AlTaCSi (R3m, No. 160) | WC (remark: doubtful: it includes the strain energy of another functional's geometry) | heat of formation -0.25 eV/atom